First-principles data

With r2SCAN+rVV10, we obtain for the reaction O-HfCl3* + AcOH → O-HfCl2(OAc)* + HCl (co-reactant's ligand exchange; following O-H* + HfCl4 → O-HfCl3* + HCl; the grafted Hf is bonded to one O and one OH of the surface) on SiO2(101) surface (α-cristobalite) bearing 4.9 OH/nm² as single silanols (1.63 nm² slab cell) (remark: not checked against measurements) an adsorption energy before reaction (negative if bound) of -1.32 eV and a reaction energy (from the separated reactants to the separated products) of -0.36 eV. With HSE06-D3(BJ)//r2SCAN+rVV10 with a CCSD(T) cluster correction, we obtain for the reaction SiH3CH3(g) → SiH3* + CH3* (dissociative adsorption) at the two atoms of the upper terrace's last dimer (bare Si and bare Si) on otherwise H-passivated Si(001)-2×1 surface with rebonded SB steps (4.73 nm² slab cell) (remark: not checked against measurements; a bare dimer is flat rather than buckled in some state) an adsorption energy before reaction (negative if bound) of -0.23 eV and a reaction energy (from the separated reactants to the product) of -2.23 eV.